- hexagonal BN, Co substituting for B: HSE06 closest cobalt–nitrogen distance, charge state +1 1.75 angstrom, off-centre displacement of the Co atom at charge +1 0.99 angstrom, closest cobalt–nitrogen distance, charge state 0 1.77 angstrom, off-centre displacement of the Co atom at charge 0 1.03 angstrom, closest cobalt–nitrogen distance, charge state -1 1.85 angstrom, off-centre displacement of the Co atom at charge -1 1.17 angstrom